Calculated properties

Crystal	Symmetry	Method	Remark	PbTe₂–GeTe₂ mixing energy (I4/mcm endmembers as reference) [meV per atom]
PbGe3Te8	P422	optB86b-vdW	doubtful: it includes the strain energy of another functional's geometry	6.882